periclase (MgO), defect pair of a Ga atom occupying a Mg lattice site and the H interstitial, charge -1, spin 1/2, about C3v symmetry, nucleus: Mg with 6 O at 1.94 to 2.13 Å, 4.21 Å from the atom with the most spin, mean of 3 alike; PBEsol on HSE06 geometries (remark: this charge is never the stable one); ²⁵Mg quadrupolar coupling constant C_Q: -9.06 MHz; N↑ − N↓ in the atom's Voronoi cell: 0.003 electrons